{"formula": "V_Ge near the SiO2/Si0.75Ge0.25(001) interface with Si0.75Ge0.25 coherently strained to Si", "case": "2.1 Å into the Si0.75Ge0.25 from interface 1, at a site bonded to 1 Ge + 3 Si, Fermi level at the VBM of Si0.75Ge0.25, against Ge", "xc": "r2SCAN meta-GGA", "remark": "one site in one model; not converged with the cell's size; not checked against measurements", "E_f (q = +2) [eV]": 2.74}
{"formula": "NBN on the (211) surface of iridium", "xc": "RPBE//rev-vdW-DF2", "remark": "the same calculation in rev-vdW-DF2 missed its lab check", "formation energy (gas-phase references: NH3, BH3, H2) [eV]": 0.32}
{"formula": "Mo2N(001) slab (β phase, Mo/N termination) with CH3C(CH2)2NH2 adsorbed", "xc": "RPBE//rev-vdW-DF2", "remark": "the same calculation in rev-vdW-DF2 missed its lab check", "formation energy (gas-phase references: CH4, NH3, H2) [eV]": 3.58}
{"formula": "Ru(CH2C(CH)CH2) adsorbed on Ru/Si-terminated CsCl-type RuSi(110)", "xc": "optB88-vdW//rev-vdW-DF2", "remark": "the same calculation in rev-vdW-DF2 missed its lab check", "formation energy, ΔE_form, using solid Ru, CH4 gas and H2 gas as references [eV]": 4.96}